Simulation summary

bare Ru(10-10), ordered monolayer of the phosphonic acid C12H27O3P (R-PO(OH)2 → RPO3H* + ½ H2, R = dodecyl), 4.36 molecules per nm², 1 per cell
functional: rev-vdW-DF2
remark: this kind of calculation missed its lab check; such changes were mostly too negative
WF shift vs. uncoated substrate: -1.55 eV

the reaction CH2N* → HCN* + H* on Co/Si-terminated CoSi2(110)
functional: harmonic transition-state theory on r²SCAN+rVV10//rev-vdW-DF2
remark: the same calculation in rev-vdW-DF2 missed its lab check on barriers
log10 k_fwd (s⁻¹) at 200 °C: 2.2
log10 k_fwd (s⁻¹) at 300 °C: 4.1
log10 k_fwd (s⁻¹) at 400 °C: 5.4
log10 of the reverse rate constant in s⁻¹ at 300 °C, per site at unit coverages: 5.1

monoclinic InGaZnO₄ [P2/m, No. 10], (W_{In}–V_{Zn}) defect complex, cation-ordered structure, In site coordinated by 6 O, average distance 2.19 Å, total magnetic moment 1 μB for q = +2 and 0 μB for q = +1
functional: HSE06 + one-dimensional multiphonon theory
remark: the carrier changes its orbital on the way; other routes probably dominate; such values missed their lab check badly, and real capture can be far faster
σ_n(T = 300 K) for direct multiphonon capture of an electron at a defect of charge +2: 8.2e-20 cm²
σ_n(T = 150 K) for direct multiphonon capture of an electron at a defect of charge +2: 9.7e-21 cm²
σ_n(T = 450 K) for direct multiphonon capture of an electron at a defect of charge +2: 4.2e-19 cm²
direct multiphonon rate coefficient for electron capture at T = 300 K into the defect with initial charge q = +2: 1.9e-12 cm³/s
E_a of the electron capture cross section around 300 K, defect initially in charge state +2: 0.10 eV

free-standing rhombohedral (R3) HfO₂(111) slab with 5 cation layers, indexed on a 5.1 × 5.1 × 5.1 Å cell, with 2 × (O replaced by NH) on each face per 44 Å² cell, faces named by its polarization as cut
functional: one-shot HSE06 on r²SCAN+rVV10 orbitals and geometries
remark: not checked against measurements; the film left that phase as it relaxed, and what it became depends on the search; rough, as the bare film leaves this phase
total-energy change per substitution of NH for O on the bare film, with uptake of NH₃ and release of H₂O (negative when energetically favoured): 1.024 eV

Cu substituting for Ir at the coincidence interface of IrAl(110) with Ta-terminated WC-type TaN(0001), one solute atom per 1.14 nm², matched at 9:16 surface cells, rotated by 5.9°, TaN strained by -0.4% and -4.2%
functional: DFT (r2SCAN)
remark: not checked against measurements; an idealized interface, with no sites tried inside the TaN; the host has moments that may be an artifact; the conductor would break within itself first
impurity segregation energy to the cleaved TaN face from substitutional solution in bulk IrAl (negative favours segregation): 0.35 eV

Ir(acac)(CO)₂ adsorbed on the (111) surface of Ir precovered by Zn at 15.5 per nm², 1.61 nm² cell, acac: acetylacetonate
functional: rev-vdW-DF2
remark: this method missed its lab check on clean surfaces
adsorbate binding energy (negative = attractive): -0.87 eV

NbCl₅ on H-terminated Si(111), all top-layer Si dangling bonds capped by H, molecular adsorption, coverage 0.87 nm⁻²
functional: ωB97M-V//r²SCAN+rVV10
remark: not checked against measurements
electronic adsorption energy ΔE_ads, exothermic negative: -0.48 eV

α-quartz SiO₂(0001), 9.7 geminal silanols/nm², after 9.7 OH/nm² were exchanged for Cl, cell area 1.44 nm²
functional: r²SCAN+rVV10
remark: a rebuilt layer, which a real surface needn't reach
avg. Bader partial charge prior to modification, surface Si binding 1 added Cl: 3.35 e
Q_Bader (mean, after modification) of surface Si bonded to 1 added Cl: 3.30 e
⟨d(Si–O)⟩ of the intact back bonds before modification for surface Si bonded to 1 of the added Cl atoms: 1.618 angstrom
mean Si–O back-bond length after modification, intact back bonds of surface Si bonded to 1 added Cl: 1.613 angstrom